- amorphous ternary oxide containing indium and zinc in a mole ratio of 5 to 1, O atom (bonded to 4 In; to 3 In without the defect; 3.06 Å from the defect) at an O vacancy (charge +2; the missing O was bonded to 4 In; nearest metals In at 1.8 Å, In at 2.4 Å, In at 2.9 Å, In at 3.0 Å and Zn at 3.2 Å): r2SCAN (remark: such values missed their lab check; a learned potential made the glass) oxygen-17 quadrupolar coupling C_Q -2.34 MHz, electric field gradient asymmetry parameter 0.56
- HZO (space group Pc), titanium-strontium pair (Ti(Hf)–Sr(Hf)), polar orthorhombic phase, Hf and Zr in alternate (001) planes, charge -1, spin 1/2, about C1 symmetry, nucleus: Zr with 7 O at 2.02 to 2.40 Å, 2.1 Å from the atom with the most spin: r2SCAN on HSE06 geometries (remark: this charge is never the stable one; the isotropic part lacks core polarization; in a test radical the isotropic part was over 25% off the all-electron value) axial hyperfine parameter b of ⁹¹Zr (defined by A∥ = a + 2b) 0.72 MHz
- amorphous ternary oxide containing indium and gallium in a mole ratio of 1 to 2, Ga atom (neighbours O at 1.85, 1.89 and 1.94 Å; H at 1.56 Å; nearest metal In at 3.02 Å; 1.56 Å from the defect) at an O vacancy holding one H (charge +1; as H on metal; the missing O was bonded to 3 Ga; nearest metals Ga at 1.6 Å, Ga at 2.8 Å, Ga at 2.9 Å, In at 3.1 Å and Ga at 3.5 Å): LAK ΔSCF on r2SCAN geometries (remark: not checked against measurements; a learned potential made the glass; without the cell's charged background, about 0.2 eV higher per unit of positive charge) Ga 2p core-level shift (CLS) from the mean Ga binding energy in the pristine film -0.10 eV
- gas-phase metathesis of IrCl(CO)3 with SiH3N(CH3)2 to form Ir(N(CH3)2)(CO)3 and SiH3Cl: ωB97X-D3(BJ) length of the newly formed Ir–N bond in the first product 1.98 angstrom, MBO of the newly formed Ir–N bond in product 1 0.78, Hirshfeld charge of Ir in the first product 0.05 e, r_Si–Cl (new bond in product 2) 2.05 angstrom, Mayer bond order between the newly bonded Si and Cl atoms in the second product 1.13, Hirshfeld partial charge q(Si) in the second product 0.34 e
- amorphous InGaZnO_x (In/Ga/Zn molar ratio 4/1/1), O atom (bonded to 4 In; 3.70 Å from the defect) at interstitial H (charge +1; as a hydroxyl; nearest metals In at 2.6 Å, In at 2.7 Å, In at 2.7 Å, In at 3.0 Å and In at 3.1 Å): HSE06 on r2SCAN geometries (remark: such values missed their lab check; a learned potential made the glass) oxygen-17 quadrupolar coupling C_Q -3.67 MHz
- rutile titanium dioxide (space group P42/mnm), vacancy-fluorine pair (V(O)–F(O)), in the q = +3 charge state: r2SCAN (remark: such values missed their lab check) initial-state O 1s core-level binding energy shift relative to the pristine crystal for an atom 2.1 Å from the defect center 0.06 eV, initial-state O 1s core-level binding energy shift relative to the pristine crystal for an atom 2.4 Å from the defect center 0.11 eV, initial-state O 1s core-level binding energy shift relative to the pristine crystal for an atom 2.5 Å from the defect center 0.01 eV, initial-state O 1s core-level binding energy shift relative to the pristine crystal for an atom 2.6 Å from the defect center -0.02 eV, initial-state O 1s core-level binding energy shift relative to the pristine crystal for an atom 3.1 Å from the defect center 0.20 eV, initial-state O 1s core-level binding energy shift relative to the pristine crystal for an atom 3.2 Å from the defect center 0.50 eV
- α-cristobalite SiO2(101) surface with 4.9 single silanols/nm², etch step (*CH2)(*O)2SiF + HF(g) + NH3(g) → (*CH2)(*O)SiF2 + *OH + NH3(g) (HF breaking the Si-O back bond, with NH3 as the proton's relay; CH2 in place of one of the site's O neighbours), 1.63 nm² supercell: r2SCAN+rVV10 (remark: not checked against measurements; a proton is already shared or passed in the adsorbed state) simultaneous adsorption energy of both reactant molecules (below zero when bound) -1.88 eV
- the reaction H2* → 2 H* on Si-terminated tetragonal WSi2(112) precovered with 9.6 H per nm², 1.24 nm² cell: harmonic transition-state theory on optB88-vdW//rev-vdW-DF2 (remark: the same calculation in rev-vdW-DF2 missed its lab check on clean surfaces' barriers; the layer rearranges into a higher form than its reference, and a lower one may exist) log10 kb (s⁻¹ per site, unit coverages) at 300 °C 1.9